Computed values

Crystal & System & Method & Remark & Result \\
\hline
model SiOCH: methylated a-SiO$_2$, 2.8 Si-CH$_3$ nm⁻², 1.4 OH nm⁻² & reaction O-H* + Ru(EtCp)(NC4H4) → O-Ru(EtCp)* + pyrrole (Ru(EtCp)(NC4H4) = (ethylcyclopentadienyl)(pyrrolyl)ruthenium) at a full inhibitor layer of (dimethylamino)trimethylsilane (bound by SiMe3(NMe2) + H* → SiC3H9* + C2H7N; 0.7 per nm²), 1.45 nm² supercell, gas pressure 10 Pa & transition-state theory on HSE06-D3(BJ)//r2SCAN+rVV10 & not checked against measurements; from a constrained structure, not a true saddle; one patch of a glass that a learned potential made; the slab may have a lower form; the true top may be higher; with estimated vibrations & Arrhenius activation energy for reaction from the adsorbed state (250 °C) 1.15 eV; log10(k/s⁻¹) from the adsorbed state at 250 °C 0.8; log10 of the reaction probability per surface collision at 250 °C -14.9 \\
amorphous Si3N4 with 4.3 NH2 and 4.3 NH per nm² & reaction [C2H2O2]H* + RuO4 → [C2H2O2]ORuO2(OH)* at a full inhibitor layer of acetic acid (bound by AcOH + NH2* → C2H3O2* + NH3; 4.3 per nm²), 1.16 nm² cell, gas at 10 Pa & transition-state theory on optB88-vdW//r2SCAN+rVV10 & not checked against measurements; from a constrained structure, not a true saddle; its edge-sharing tetrahedra may be unusually reactive; one patch of a glass that a learned potential made; the slab has a lower form; with estimated vibrations & Arrhenius activation energy for reaction from the adsorbed state (250 °C) 1.06 eV; log10(k/s⁻¹) from the adsorbed state at 250 °C 1.1; common logarithm of the rate coefficient for the reverse process (per second) at 250 °C 0.1; log10 of the reaction probability per surface collision at 250 °C -8.8 \\
a-Al$_2$O$_3$ surface covered with fluorine at 7.2 atoms/nm² & reaction F* + MoOCl4 → Cl* + MoOFCl3, 1.11 nm² supercell, gas pressure 10 Pa & transition-state theory on rev-vdW-DF2//r2SCAN+rVV10 & this method missed its lab check on sticking probabilities; a lower path may exist; includes a rearrangement of the surface; one patch of a glass that a learned potential made; the slab has a lower form & Arrhenius activation energy for reaction from the adsorbed state (250 °C) 1.06 eV; log10(k/s⁻¹) from the adsorbed state at 250 °C 1.5 \\
pristine Ru(0001) & reaction Ta(NMe2)5 → C10H29N5Ta* + H* (by C-H scission; Ta(NMe2)5 = pentakis(dimethylamido)tantalum) at a full inhibitor layer of aniline (bound by aniline → C6H6N* + ½ H2; 1.9 per nm²), 1.57 nm² supercell, gas pressure 10 Pa & transition-state theory on optB88-vdW//r2SCAN+rVV10 & not checked against measurements; with estimated vibrations & Arrhenius activation energy for reaction from the adsorbed state (250 °C) 0.61 eV; log10(k/s⁻¹) from the adsorbed state at 250 °C 3.7; log10 of the reaction probability per surface collision at 250 °C -5.2 \\